r2SCAN+rVV10 gives tetragonal molybdenum dioxide (100) on a hexagonal aluminum nitride (112̄0) substrate a shortest interatomic distance across the interface of 1.75 Å and an interface dipole Δ of 1.70 eV. r2SCAN predicts that a Nb₂Se/3C-SiC(100) stack has an interfacial energy σ of 2.30 J m⁻². r2SCAN with HSE06 band edges predicts that LaZn5 on GaN(10-10) (remark: this method failed its lab check) has a barrier height Φ_Bn of 0.87 eV and a barrier height Φ_Bp of 2.28 eV. r2SCAN with HSE06 band edges gives a Hf₃Ge₂/c-BN(110) stack (remark: this method failed its lab check) a barrier height Φ_Bn of 3.07 eV and a barrier height Φ_Bp of 2.71 eV. r2SCAN+rVV10 with HSE06 band edges predicts that I4/mmm NbPd3(112) on R-3 La4Ti3O12(0001) (remark: this method failed a lab check: a barrier's change between two metals on one substrate) has a barrier height Φ_Bn of 0.44 eV and a barrier height Φ_Bp of 4.06 eV. r2SCAN+rVV10 predicts that Nb-terminated niobium diboride (0001) covered by thallium(0001) has a W_sep of 2.41 J m⁻², a work of adhesion W_ad (at most 2γ_metal) of 0.94 J m⁻², a wetting angle of 0 ° and an interfacial separation of 2.50 Å. r2SCAN+rVV10 predicts that tetragonal molybdenum dioxide (100) on a trirutile magnesium tantalate (101) substrate (remark: this method failed a lab check: work of separation) has a W_sep of 1.93 J m⁻². r2SCAN predicts that substitutional Er on the Co site at the CoSi₂(001)/Si(001) interface (7-fold model) (sheet concentration of 1.69×10¹⁴ atoms/cm²) (remark: another sort of site lies lower; a lone dopant may differ; an idealized interface; this method failed its lab check) has a ΔSBH for electrons (doped − undoped) of -0.33 eV. r2SCAN with HSE06 band edges gives a pentatungsten trisilicide/c-BN(110) stack (remark: this method failed its lab check) a barrier height Φ_Bn of 3.15 eV and a barrier height Φ_Bp of 2.63 eV. r2SCAN+rVV10 gives P-4m2 AlInP2(100) [zincblende (110)] on P6/mmm Li3N(10-10) a W_sep of 1.46 J m⁻², a shortest interatomic distance across the interface of 1.83 Å and an interface dipole Δ of 1.72 eV. r2SCAN+rVV10 with HSE06 band edges predicts that MoTeS/palladium disulfide bilayer has a CBM of MoTeS relative to PdS₂ of -0.691 eV. r2SCAN with HSE06 band edges predicts that a TiNi₃/aluminum nitride (0001) stack (remark: this method failed its lab check) has a barrier height Φ_Bn of 3.10 eV and a barrier height Φ_Bp of 2.51 eV.